[rev-vdW-DF2] subsurface interstitial B under the Mo/Si-terminated tetragonal MoSi2(110) surface, 1.9 × 10¹⁴ B atoms/cm², most stable position down to a depth of 2.15 Å (remark: metastable, as a structure with a displaced host atom lies lower): largest atomic displacement in the host lattice = 0.56 Å, deformation energy E_def of the host lattice = 1.47 eV